Simulation summary

Compound & Space group & Theory & Mean distance from the Br site to its 6 nearest neighbours [Å] \\
\hline
Ca2N2Br & C2/c & r2SCAN & 3.125 \\